- monoclinic double perovskite strontium yttrium niobate: r2SCAN bulk modulus 147 GPa
- Fe$_3$Ni$_{12}$Ge (P4/mmm): r2SCAN density 8.98 g/cm³, energy above competing phases 8 meV/atom, cohesive energy 4.76 eV/atom, states at Fermi level 0.59 per eV per atom